First-principles data

* Y2ZrC2N in No. 12: PET-OMat-S (machine-learned potential) cell volume per atom 14.7 Å³/atom
* SrLa2TiO6 in No. 148: PBEsol0 computed min. direct gap 5.681 eV
* Ba3P2O2Se6 in No. 164, (0001)-plane biaxial strain: -0.75%: r2SCAN lowest ω_opt(Γ) (< 0 if imaginary) -27.77 cm-1, mean electronic dielectric constant ε_∞ 4.670, isotropically averaged refractive index n(λ → ∞) 2.161
* LiLuNiSn in No. 216: PBEsol (remark: doubtful) mean electronic dielectric constant ε_∞ 22.70, isotropically averaged refractive index n(λ → ∞) 4.765
* ZrTe in P-6m2, +0.8% biaxial strain in the (10-10) plane: r2SCAN (remark: without LO-TO splitting) highest phonon wavenumber at q = 0 (without LO–TO splitting) 200 cm-1
* wurtzite ZnSe in P63mc, +5.4% shear strain between [11-20] and [1-100]: BLYP energy relative to the unstrained structure 5.726 meV per atom, τ_shear 1.358 GPa
* SnSTe in No. 186: rVV10 cell volume per atom 27.7 Å³/atom
* Zr2Ga in No. 194: r²SCAN+D3(BJ) computed bandgap energy 0.00 eV; vs lab value: Zr2Ga (C16, I4/mcm): band gap = 0 eV (a metal, no gap)
* Ti4Fe in No. 87, (001)-plane biaxial strain: +1.6%: PBEsol DOS near E_F (about ±0.2 eV) 1.291 states/eV per atom, energy relative to the unstrained structure 5.623 meV per atom, direction-averaged in-plane stress σ_ip (positive for tension) 3.816 GPa
* BaSrMgMoO6 in No. 216: r2SCAN (remark: without LO-TO splitting) highest phonon wavenumber at q = 0 (without LO–TO splitting) 808 cm-1
* InAg2Sb in No. 47: PBEsol (remark: without LO-TO splitting) highest phonon wavenumber at q = 0 (without LO–TO splitting) 148 cm-1
* ordered Mg1.5Cd1.5Zn2Sn in No. 139: HSE06 DOS near E_F (about ±0.4 eV) 0.308 states/eV per atom, ω_max(Γ) of the simulation cell 209.9 cm-1
* Pt10PdAu in No. 12: r2SCAN DOS near E_F (about ±0.4 eV) 1.348 states/eV per atom, arithmetic mean of the Voigt and Reuss shear moduli 53.21 GPa, Young's modulus E in the Hill approximation 149.2 GPa, ω_max(Γ) of the simulation cell 200.5 cm-1, mixing energy relative to Pt5Pd and Pt5Au in the Cmmm structure 3.749 meV per atom, Poisson's ratio (Voigt–Reuss–Hill average) 0.402
* Ag2POF5 in Imm2: MS1 computed min. direct gap 2.202 eV
* Pt2ZrS4Te2 in No. 156, in the unit cell of Hf2ZrS4Te2: rVV10 DOS near E_F (about ±0.2 eV) 0.198 states/eV per atom
* Ge5Si3 in Pm: HSE06 formation energy per atom 0.03 eV/atom